First-principles data

- Mg3RuPd2Sn3 [P-62m]: TM (remark: doubtful) density of states within about 0.2 eV of the Fermi level 0.491 states/eV per atom
- Sr2LaRuO6 [P4/mmm]: r²SCAN volume 15.7 Å³/atom
- rhombohedral Rb₂KAu₃Bi₂ [R3̄m], applied [0001]–[112̄0] shear of +3%: r²SCAN hole mass (harmonic mean over directions) 0.378 m_e, energy relative to the unstrained cell 0.735 meV/atom, shear stress 0.234 GPa
- Ba2CuAs2 [Cmc21]: PET-OMat-S (machine-learned potential) (remark: without LO-TO splitting) highest zone-center phonon frequency 207 cm-1